Calculated properties

alpha-quartz silica [P3₂21, trigonal], defect pair of an O-site vacancy and Ge at the Si position (V_O–Ge_Si), charge +1, spin 1/2, about C1 symmetry, nucleus: O with 1 Si at 1.61 Å and 1 Ge at 1.75 Å, 1.75 Å from the atom with the most spin, the 2nd highest in isotropic coupling's size of 3 such by DFT-HSE06 (remark: this charge is never the stable one) => ¹⁷O isotropic hyperfine coupling constant -82.9 MHz, anisotropic ¹⁷O hyperfine coupling constant b (A∥ = a + 2b) -11.8 MHz, nuclear quadrupole coupling constant of ¹⁷O -6.63 MHz, asymmetry of the EFG tensor 0.21, ∫(ρ↑ − ρ↓) dV over the atom's Voronoi cell 0.071 electrons, PAW-sphere s spin population of the atom 0.010 electrons